First-principles data

With r²SCAN+rVV10, we obtain for BaCuAgSb2(001) surface (P4/nmm, no. 129) (top layer Ba, then Sb) a WF of 2.16 eV. With r²SCAN+rVV10, we obtain for Y4InS2(001) surface (Cmcm, no. 63) (top layer a half-occupied layer of YIn, then Y) a WF of 3.47 eV. With r²SCAN, we obtain for CeRhSi3(001) surface (I4mm, no. 107) (top layer Ce, then Si) a WF of 2.53 eV. With r²SCAN, we obtain for the (10-11) surface of Zr2InN (R-3m) (ending in Zr over N) a WF of 3.52 eV. With r²SCAN, we obtain for the (111) surface of ZrSn2 (Fddd) (ending in Sn over Sn and Zr) a WF of 4.23 eV. Calculations on the (110) surface of V3Al (Pm-3n) (ending in 2 V over V) with r²SCAN yield a WF of 3.79 eV. Calculations on AgIn3As2Te2(101) surface (P-4m2, no. 115) (top layer Te, then In and Te) with r²SCAN+rVV10 yield a WF of 5.18 eV. Calculations on the (311) surface of Sr2YbReO6 (Fm-3m) (ending in O over SrO2) with r²SCAN yield a WF of 3.81 eV. Calculations on Zr3Ti2Ga3(0001) surface (P63/mcm, no. 193) (top layer a half-occupied layer of Ti, then Zr3Ga3) with r²SCAN yield a WF of 3.53 eV. With r²SCAN, we obtain for L10 iron palladium(100) surface (P4/mmm, no. 123) (top layer Pd, then Fe) a WF of 4.13 eV. With r²SCAN, we obtain for τ-boride Ni20AlB14(110) surface (top layer 2 B, then 5 Ni) a WF of 4.77 eV. Calculations on Fe3Al9Si(10-11) surface (P63/mmc, no. 194) (top layer Fe2Si, then 2 Al) with r²SCAN yield a WF of 4.32 eV. Calculations on YNiAl4Ge2(10-14) surface (R-3m, no. 166) (top layer Al, then Al and Ge) with r²SCAN yield a WF of 4.12 eV. Calculations on eta-Ti3NiAl2O(110) surface (top layer Al, then 2 Ti) with r²SCAN yield a WF of 3.67 eV. Calculations on MnCu4In(0001) surface (P63mc, no. 186) (top layer Mn, then Cu) with r²SCAN yield a WF of 4.14 eV. With r²SCAN, we obtain for HfTaN(100) surface (P4/nmm, no. 129) (top layer HfTaN, then HfTaN) a WF of 3.40 eV. Calculations on Fe7Ir(101) surface (P4/mmm, no. 123) (top layer 2 Fe, then FeIr) with r²SCAN yield a WF of 3.94 eV. Calculations on LaGaN(01-12) surface (R-3m, no. 166) (top layer La, then Ga) with r²SCAN yield a WF of 2.68 eV. Calculations on PrCuIn(10-10) surface (P-62m, no. 189) (top layer Pr, then Cu) with r²SCAN yield a WF of 2.92 eV. With r²SCAN, we obtain for LaRh3Si2(11-21) surface (P6/mmm, no. 191) (top layer a half-occupied layer of Rh, then LaRh2Si2) a WF of 4.09 eV. With r²SCAN, we obtain for U2PtC2(001) surface (I4/mmm, no. 139) (top layer Pt, then U) a WF of 4.48 eV. With r²SCAN, we obtain for the (010) surface of LaMg11Ag (C2/m) (ending in half a plane of Mg over 2 Mg and 2 Mg) a WF of 3.38 eV. Calculations on MnIrSi(101) surface (Pnma, no. 62) (top layer MnSi, then Mn) with r²SCAN yield a WF of 4.33 eV. With r²SCAN, we obtain for ordered Hf1.5Ti0.5Sb(011) surface (Immm, no. 71) (top layer a half-occupied layer of Sb, then Ti) a WF of 3.99 eV.